Simulation summary

## thermal ALD of Ni on Ni(111) using Ni(CH2CHCH2)Cp followed by CH3CH2I and then H2, doses: 10 Pa for 2 s then 100 Pa for 10 s then 100 Pa for 10 s, with 5 s purges
a mean-field microkinetic model on optB88-vdW//rev-vdW-DF2 (worse than guessing on published processes) results
remark: this model missed its lab check; the model has no sink for the precursor's carbon, so any that stays limits growth
lowest temperature of the ALD window (scanned from 50 to 400 °C): 275 °C

## ruthenium thermal ALD on Ru(10-11), metal precursor Ru(C5H5)2, co-reactant N2H4, doses: 10 Pa for 2 s then 100 Pa for 10 s, with 5 s purges
a mean-field microkinetic model on r2SCAN+rVV10//rev-vdW-DF2 (worse than guessing on published processes) results
remark: this model missed its lab check; the model has no sink for the precursor's carbon, so any that stays limits growth
lowest temperature of the ALD window (scanned from 50 to 400 °C): 400 °C

## [RhCl(CO)2]2/SiH4 thermal ALD process for RhSi on Si-terminated RhSi(011) (MnP type, b < a < c setting), doses: 10 Pa for 2 s then 100 Pa for 10 s, with 5 s purges
a mean-field microkinetic model on rev-vdW-DF2 (worse than guessing on published processes) results
remark: this model missed its lab check; growth from the precursor alone may be false; the model has no sink for the precursor's carbon, so any that stays limits growth; some by-products' volatility is assumed; saturation is unsure, as dense layers rebuild the surface; the window has gaps; a dose's limit may be the assumed depth at some temperatures; near this end, the deposit may be partly another silicide or the metal
lowest temperature of the ALD window (scanned from 50 to 400 °C): 125 °C

## Rh thermal ALD process [RhCl(CO)2]2/O3/H2 on Rh(100), doses: 10 Pa for 2 s then 100 Pa for 10 s then 100 Pa for 10 s, with 5 s purges
a mean-field microkinetic model on r2SCAN+rVV10//rev-vdW-DF2 (worse than guessing on published processes) results
remark: this model missed its lab check; the model has no sink for the precursor's carbon, so any that stays limits growth; saturation is unsure, as dense layers rebuild the surface
lowest temperature of the ALD window (scanned from 50 to 400 °C): 50 °C